DFT results

ScNiCuAl (P-3m1); SevenNet-0 (machine-learned potential); formation energy from the elements: -0.53 eV atom⁻¹
HfSiC2 (P-4m2); HSE06 hybrid DFT; formation energy from the elements: -0.01 eV atom⁻¹
Hf2Fe2Ir2TlGa (P-4m2); DFT (PBEsol); formation energy from the elements: -0.37 eV atom⁻¹
intermetallic AgCu4In3 (P3m1); TM (remark: doubtful: it includes the strain energy of another functional's geometry); formation energy from the elements: 0.22 eV atom⁻¹
Cd5HgS3Te3 (Cm); HSE06 hybrid DFT; formation energy from the elements: -0.56 eV atom⁻¹
In5NAs4 (I4/mmm); PET-OMat-S (machine-learned potential); formation energy from the elements: 0.14 eV atom⁻¹
RhNi7 (Fm-3m); DFT-LDA (remark: doubtful: it includes the strain energy of another functional's geometry); formation energy from the elements: 0.05 eV atom⁻¹
lanthanum gallium aluminum antimonide (La2GaAl2Sb) (P-6m2); LAK (remark: doubtful: it includes the strain energy of another functional's geometry); formation energy from the elements: -0.67 eV atom⁻¹
strontium zirconium platinum antimonide (Sr2ZrPt3Sb4) (P-4m2); DFT (PBEsol); formation energy from the elements: -0.79 eV atom⁻¹
Cu3Ag (I4/mmm); HSE06 hybrid DFT; formation energy from the elements: 0.07 eV atom⁻¹
manganese phosphide (MnP2) (P6/mmm); RPA@PBEsol (remark: not the ground state; doubtful: it includes the strain energy of another functional's geometry); formation energy from the elements: 0.42 eV atom⁻¹
ordered Rb0.75K0.25InPH (R3m); DFT (PBEsol); formation energy from the elements: -0.31 eV atom⁻¹
BaCoO2H (P4/mmm); WC (remark: doubtful: it includes the strain energy of another functional's geometry); formation energy from the elements: -1.39 eV atom⁻¹
Sc2Se (P63mc); MS-B86bl; formation energy from the elements: -1.00 eV atom⁻¹
intermetallic Ag5Ga2 (P-1); PET-OMat-S (machine-learned potential); formation energy from the elements: -0.03 eV atom⁻¹
C7H6P2 (P21); r²SCAN+rVV10 (remark: doubtful: it includes the strain energy of another functional's geometry); formation energy from the elements: 0.05 eV atom⁻¹
intermetallic Cr2Ru5Rh5 (P4mm), P4mm atomic arrangement with 62% mixed pairs; SevenNet-0 (machine-learned potential); formation energy from the elements: 0.07 eV atom⁻¹
intermetallic V3Co (P6_3/mmc); RPA@r²SCAN; formation energy from the elements: 0.10 eV atom⁻¹
intermetallic Mg4La2PtZn (Amm2); r2SCAN meta-GGA; formation energy from the elements: -0.48 eV atom⁻¹
MoSn3S8 (P3m1); rev-vdW-DF2; formation energy from the elements: -0.51 eV atom⁻¹
intermetallic Ti6NiAl (Pm-3); MS-PBEl (remark: doubtful: it includes the strain energy of another functional's geometry); formation energy from the elements: -0.18 eV atom⁻¹
CuGeNS (R3m); r2SCAN meta-GGA (remark: doubtful: two programs disagree under PBEsol); formation energy from the elements: 0.65 eV atom⁻¹
TiCr2RuC2 (P63/mmc); r2SCAN meta-GGA (remark: doubtful: it includes the strain energy of another functional's geometry); formation energy from the elements: -0.20 eV atom⁻¹
In5AlN4Sb2 (Pmm2); PET-OMat-S (machine-learned potential); formation energy from the elements: 0.09 eV atom⁻¹
InAlAsSb (P21/m); HSE06 hybrid DFT; formation energy from the elements: -0.09 eV atom⁻¹
intermetallic BaMgCu (P4/nmm); HSE06 hybrid DFT (remark: doubtful: it includes the strain energy of another functional's geometry); formation energy from the elements: -0.04 eV atom⁻¹
Ti2MoPt (P4/mmm); HSE06 hybrid DFT; formation energy from the elements: -0.67 eV atom⁻¹
Rb2PdPtO4 (C2), C2 order; DFT (PBEsol) (remark: doubtful: it relaxed to a cell whose proportions differ from the given one's by over 8%); formation energy from the elements: -0.96 eV atom⁻¹
Cu2ZnPbS2Se2 (Fmm2); DFT (PBEsol); formation energy from the elements: -0.34 eV atom⁻¹
niobium rhenium sulfide (Nb3ReS8) (P-6m2); DFT-LDA (remark: doubtful: it includes the strain energy of another functional's geometry); formation energy from the elements: -1.05 eV atom⁻¹
intermetallic BaPdAgGa (R3m); optPBE-vdW; formation energy from the elements: -0.49 eV atom⁻¹
hafnium titanium bismuth antimonide (Hf2Ti2BiSb) (I4mm); HSE06 hybrid DFT (remark: doubtful: it includes the strain energy of another functional's geometry); formation energy from the elements: -0.42 eV atom⁻¹